At the one-shot HSE06 on r2SCAN+rVV10 orbitals and geometries level, a free-standing (110) film of 6 cation layers cut from tetragonal (P42/nmc) ZrO2 (indexed on a 3.6 × 3.6 × 5.2 Å cell, with 2 × (O replaced by NH) on each face per 26 Å² cell) (remark: not checked against measurements; the bare film is only metastable; it may have no barrier to the lower form; only metastable) shows a reaction energy ΔE per replacement of O with NH on the pristine film, consuming NH3 and releasing H2O (negative if favourable) of 0.826 eV.
According to one-shot HSE06 on r2SCAN+rVV10 orbitals and geometries, a Pca2_1 Hf0.5Zr0.5O2 (011) slab in vacuum (8 cation layers) (peroxide-forming O adatoms at a coverage of 3 per 37 Å² on each side, polar axis along [001], Hf and Zr on alternating planes) (remark: not checked against measurements; includes the effect of the field from its faces' net charge; the bare film is only metastable) has an E_ads per O bound as peroxide (vs. bare film + O2, negative if favorable) of 0.594 eV.